| Compound | Space group | Case | Method | Remark | Substitution energy [eV] |
|---|---|---|---|---|---|
| Ga7P6As | Cm | Al substituting for Ga (site 2 of 4), 1 in 14 | DFT (PBE) | doubtful | -0.4 |